Simulation summary

formula	space group	experiment	method	remark	ΔE_f [eV atom⁻¹]
LaSb2O4Br	#123	-	vdW-DF-cx	-	-2.20
VMo	Pm-3m	-	BEEF-vdW	-	-0.12
BiSF	Pnma	-	r2SCAN+D3(BJ)-ATM+SOC	-	-1.32
ordered Ti1.5Hf0.5Cu	#123	-	PET-OMat-S (machine-learned potential)	-	-0.04
Ti3RuCd2	#123	-	DFT (PBEsol)	-	-0.22
RbK2InCl4	#10	-	PET-OMAD-S (machine-learned potential)	-	-1.67
Hf2CuB2	#65	-	DFT-LDA	doubtful: it includes the strain energy of another functional's geometry	-0.66
K2SiP2	Ibam	-	r2SCAN meta-GGA	-	-0.62
zinc-blende GaAs	#216	formation enthalpy = -71 kJ/mol	DFT-LDA	-	-0.32
CsKRbLaI6	#146	-	SevenNet-0 (machine-learned potential)	-	-1.69
Cr3ReFe2Al2	#69	-	DFT (PBEsol)	-	-0.08
CoNi5	#123	-	r2SCAN-L	-	0.00
GaAl2P2N	Imm2	-	DFT-LDA	-	-0.56
In3AlP2Sb2	Pm	-	r2SCAN meta-GGA	-	-0.32
Na6S2Se	#139	-	r2SCAN meta-GGA	-	-1.27
BaAgBiS3	#11	-	PBEsol+D3	doubtful: it includes the strain energy of another functional's geometry	-0.98
AlSiO3	#162	-	r2SCAN+D3(BJ)-ATM	-	-2.79
BaSrScAsO6	#216	-	r2SCAN meta-GGA	-	-2.85
Hf4N	#65	-	DFT-LDA	doubtful: it includes the strain energy of another functional's geometry	-0.87
Ba2MgCdAu4Zn4	#12	-	r2SCAN+rVV10	-	-0.48
HfN	#194	HfN (B1, Fm-3m): formation enthalpy = -88.2 kcal/mol (298 K)	DFT (PBEsol)	-	-1.95
CdZnSeTe	#156	-	LAK	doubtful: it includes the strain energy of another functional's geometry	-0.68
SnGeSi6	Cm	-	DFT (PBEsol)	-	0.06
Ba6SSe3Te2	#12	-	r2SCAN+rVV10	doubtful: it includes the strain energy of another functional's geometry	-2.29
LiAuPbTe2	#13	-	N12	doubtful: it includes the strain energy of another functional's geometry	-0.35
TaW2MoAs4	#38	-	HSE06 hybrid DFT	-	-0.22
TiAl5	#182	-	AM05	doubtful: it includes the strain energy of another functional's geometry	-0.19
Au4In2SnBi3Sb2	I-42m	-	r2SCAN+SOC	-	0.00
Ag2ZnBr4	I-4	-	SevenNet-0 (machine-learned potential)	-	-0.70
ZnVO3	#63	-	DFT (PBEsol)	-	-2.01
K4Au4Se2TeS	#44	-	vdW-DF3-opt1	doubtful: it relaxed to a cell whose proportions differ from the given one's by over 8%	-0.71
ZnSnS3	#148	-	rVV10	-	-0.58